Calculated properties

PbCd3SeTe3 [Pmm2], -0.5% biaxial strain in the (001) plane / B3LYP / theoretical smallest valence-to-conduction band gap at the same k-point 2.622 eV
C₁₄H₁₄I₂N₂OZn [P1̄] / DD-RSH-CAM / theoretical smallest valence-to-conduction band gap at the same k-point 4.426 eV
Cd₆BeSe₅Te₂ [R3m] / HSE06 / theoretical smallest valence-to-conduction band gap at the same k-point 0.852 eV
half-Heusler hafnium nickel tin / GW (G0W0@PBE) / theoretical smallest valence-to-conduction band gap at the same k-point 1.884 eV
CTe₁₄ [R3̄m] / LDA / theoretical smallest valence-to-conduction band gap at the same k-point 0.626 eV
Ti₂ZrPb₃O₉ [Cmmm], P = 6 GPa / evGW@r2SCAN / theoretical smallest valence-to-conduction band gap at the same k-point 3.254 eV
TlSrO₆I [P312], [11̄00] axis strained uniaxially by -2% / DD-r2SCANH / theoretical smallest valence-to-conduction band gap at the same k-point 4.659 eV
Ga₆InP₄Sb₃ [Cm] / r2SCAN / theoretical smallest valence-to-conduction band gap at the same k-point 0.375 eV
C26H18Se2 [P-1], at 0.5 GPa / r2SCAN / theoretical smallest valence-to-conduction band gap at the same k-point 2.042 eV
magnesium orthogermanate (Mg₂GeO₄) [I4̄2d], biaxial ε_∥ = +3%, (001) plane / DD-r2SCANH / theoretical smallest valence-to-conduction band gap at the same k-point 6.870 eV [expt.: Mg2GeO4 (spinel, Fd-3m): optical gap = 5.1 eV (film, spectroscopic ellipsometry)]
platinum diselenide (PtSe₂) [R3̄m] / HSE06 / theoretical smallest valence-to-conduction band gap at the same k-point 1.154 eV
LiYBaSSe₂ [Cmcm] / PBEsol / theoretical smallest valence-to-conduction band gap at the same k-point 1.655 eV